With r2SCAN+rVV10, we obtain for Cs3Pm2AcTe6 (C2/m) a CBM effective mass of 0.49 mₑ.